[rev-vdW-DF2//r2SCAN+rVV10] amorphous HfO2 surface with an OH density of 6.7 nm⁻², reaction Hf(NMe2)4 → HfC8H24N4(H)* (in which the surface's O-H bond parts, with what it took from the surface in brackets; Hf(NMe2)4 = tetrakis(dimethylamido)hafnium) at a full inhibitor layer of 1-octanethiol (bound by OctSH + OH* → C8H17S* + H2O; 4.2 per nm²), less one molecule per cell,, slab cell with a surface area of 1.19 nm² (remark: not checked against measurements; one patch of a glass that a learned potential made): reaction energy (from the separated reactants to the adsorbed products) = -1.32 eV